Task: estimate the the study of a defect in HSE06 (with r2SCAN+rVV10's lattice and size correction) result for a P dopant on a Ge site (PGe) in monoclinic GeAs in C2/m.
Answer: HSE06 phosphorus donor ionization energy 0.21 eV, HSE06 defect acceptor level above the VBM 1.46 eV and HSE06 ionization energy of the deepest defect level, measured from the nearer band edge 0.21 eV